{"compound": "monoclinic ZrO2", "system": "nitrogen–hydrogen defect pair (N(O)–H(i)), -1 charge state, spin-1/2, at the O site with 3 Zr neighbors at an average distance of 2.09 Å, near-C1 symmetry", "method": "HSE06 hybrid DFT", "remark": "this charge is never the stable one", "total spin population on the H atoms [electrons]": 0.01, "total spin population on the N atoms [electrons]": 0.00, "total spin population on the O atoms [electrons]": 0.29, "total spin population on the Zr atoms [electrons]": 0.69}
{"compound": "MgO", "system": "hydrogen–hydrogen defect pair (H(i)–H(i)), charge +1, spin 1/2, about D2h symmetry", "method": "PBEsol on HSE06 geometries", "remark": "this charge is never the stable one", "total spin population on the H atoms [electrons]": 0.40, "total spin population on the Mg atoms [electrons]": 0.08, "total spin population on the O atoms [electrons]": 0.52}
{"compound": "beta-Si3N4", "system": "silicon–hydrogen defect pair (Si(N)–H(i)), -1 charge state, spin-1/2, at the N site with 3 Si neighbors at an average distance of 1.74 Å, near-C1 symmetry", "method": "r2SCAN on HSE06 geometries", "remark": "this charge is never the stable one", "total spin population on the H atoms [electrons]": 0.21, "total spin population on the N atoms [electrons]": 0.22, "total spin population on the Si atoms [electrons]": 0.57}
{"compound": "α-quartz SiO2", "space_group": "P3221", "system": "interstitial H, charge 0, spin 1/2, about C2 symmetry", "method": "PBEsol on HSE06 geometries", "remark": "this charge is never the stable one", "total spin population on the H atoms [electrons]": 0.79, "total spin population on the O atoms [electrons]": 0.20, "total spin population on the Si atoms [electrons]": 0.01}
{"compound": "sinoite (Si2N2O)", "system": "hydrogen at an interstitial site (H(i)), Q = 0, S = 1/2, point group ~Cs", "method": "PBEsol on HSE06 geometries", "remark": "this charge is never the stable one", "total spin population on the H atoms [electrons]": 0.82, "total spin population on the N atoms [electrons]": 0.10, "total spin population on the O atoms [electrons]": 0.07, "total spin population on the Si atoms [electrons]": 0.01}
{"compound": "HfSiO4", "space_group": "I41/amd", "system": "interstitial H, charge 0, spin 1/2, about C2 symmetry", "method": "DD-PBE0 on HSE06 geometries", "remark": "this charge is never the stable one", "total spin population on the H atoms [electrons]": 0.60, "total spin population on the Hf atoms [electrons]": 0.01, "total spin population on the O atoms [electrons]": 0.39, "total spin population on the Si atoms [electrons]": 0.00}
{"compound": "Si", "system": "palladium–hydrogen defect pair (Pd(Si)–H(i)), q = 0, S = 1/2, approximately C1 symmetry", "method": "DD-PBE0 on HSE06 geometries", "total spin population on the H atoms [electrons]": 0.02, "total spin population on the Pd atoms [electrons]": 0.17, "total spin population on the Si atoms [electrons]": 0.80}
{"compound": "baddeleyite-type HfO2", "system": "vacancy–hydrogen defect pair (V(O)–H(i)), -2 charge state, spin-1/2, at the O site with 4 Hf neighbors at an average distance of 2.20 Å, near-C1 symmetry", "method": "HSE06 hybrid DFT", "total spin population on the H atoms [electrons]": 0.01, "total spin population on the Hf atoms [electrons]": 0.69, "total spin population on the O atoms [electrons]": 0.29}
{"compound": "hexagonal La2O3", "space_group": "P-3m1", "system": "vacancy of O next to interstitial H, charge -2, spin 3/2, on the O site with 4 La at a mean 2.39 Å, about C3v symmetry", "method": "HSE06 hybrid DFT", "remark": "the ground state is unsure", "total spin population on the H atoms [electrons]": 0.32, "total spin population on the La atoms [electrons]": 1.71, "total spin population on the O atoms [electrons]": 0.97}
{"compound": "cubic Y2O3", "space_group": "Ia-3", "system": "interstitial H, charge 0, spin 1/2, about C3 symmetry", "method": "HSE06 hybrid DFT", "remark": "this charge is never the stable one", "total spin population on the H atoms [electrons]": 0.62, "total spin population on the O atoms [electrons]": 0.38, "total spin population on the Y atoms [electrons]": 0.00}
{"compound": "ZnO", "system": "vacancy–hydrogen defect pair (V(Zn)–H(i)), q = +1, S = 1, approx. Cs point group", "method": "HSE06 hybrid DFT", "total spin population on the H atoms [electrons]": 0.00, "total spin population on the O atoms [electrons]": 1.96, "total spin population on the Zn atoms [electrons]": 0.04}
{"compound": "rutile TiO2", "space_group": "P42/mnm", "system": "hydrogen–hydrogen defect pair (H(i)–H(i)), 0 charge state, S = 1, near-C1 symmetry", "method": "HSE06 hybrid DFT", "total spin population on the H atoms [electrons]": 0.00, "total spin population on the O atoms [electrons]": 0.10, "total spin population on the Ti atoms [electrons]": 1.90}